First-principles data

1. gaseous RuCl(NH2)⁻, anion of: amidochlororuthenium: ωB97M-V//ωB97X-D3(BJ) spin multiplicity of the ground state 4